amorphous 3:2:1 indium-gallium-zinc oxide, O atom (neighbours Ga at 1.83 Å (which has 3 O), Ga at 1.88 Å (4 O), Zn at 2.01 Å (4 O); 1.74 Å from the defect) at an O vacancy (charge 0; the missing O was bonded to 1 In, 1 Ga and 1 Zn; nearest metals Zn at 2.1 Å, In at 2.3 Å, Ga at 2.5 Å, Ga at 2.6 Å and Zn at 3.2 Å) by r2SCAN ΔSCF (remark: not checked against measurements; a learned potential made the glass) => EB(O 1s) − ⟨EB(O 1s, defect-free film)⟩ 0.01 eV
non-crystalline Al2O3 layer over a non-crystalline InGa3Zn2O8 underlayer, O atom (bonded to 2 Ga at 1.79 to 1.93 Å and 1 In at 2.15 Å; 4.6 Å from the defect's centre; 4.6 Å into the amorphous InGa3Zn2O8 from the interface) at an O vacancy (charge 0; 6.5 Å into the amorphous InGa3Zn2O8 from the interface) in a stack by r2SCAN ΔSCF on HSE06 geometries (remark: atoms' shifts narrowly missed their lab check; one small model of the interface; not converged with the cell's size) => O 1s BE shift (reference: mean peak position inside the amorphous InGa3Zn2O8, defect absent) -0.57 eV